DFT results

a Ge dangling bond back-bonded to three Ge atoms near the SiO$_2$/Ge(001) interface (0.7 Å into Ge from interface 1, E$_F$ = E$_{VBM}$(Ge), H$_2$ molecule reference) was studied in r²SCAN (remark: one site in one model; not checked against measurements), where its formation energy from the H-passivated site (charge 0) equals 0.79 eV and its formation energy from the H-passivated site (charge -1) equals 0.54 eV.